First-principles data

| Compound | Symmetry | Functional | Remark | ΔHf [eV/atom] |
|---|---|---|---|---|
| As2Ga2In2PSb | Pm, monoclinic | GGA-PBEsol | - | -0.2 |
| Ag4InSe8Y3 | C2/m, monoclinic | r²SCAN | doubtful: it includes the strain energy of another functional's geometry | -1.1 |
| AlGaO4Zn | I-4, tetragonal | MS-PBEl | doubtful: it includes the strain energy of another functional's geometry | -2.0 |
| BaGa4In4Sr3 | Pm, monoclinic | GGA-PBEsol | - | -0.5 |